An O atom (bonded to 1 Ga and 2 Zn; 3.41 Å from the defect) at an O vacancy (charge 0; the missing O was bonded to 3 In and 1 Zn; nearest metals Zn at 1.6 Å, In at 2.0 Å, In at 2.3 Å, In at 2.5 Å and Zn at 3.0 Å) in amorphous InGaZnO4 was studied in HSE06 on r²SCAN geometries (remark: such values missed their lab check; a learned potential made the glass), where its C_Q(¹⁷O) equals 3.70 MHz.